trigonal In₃NAs₂ [P3m1] by DFT-r2SCAN (remark: without LO-TO splitting) => highest Γ-point phonon frequency 528 cm^-1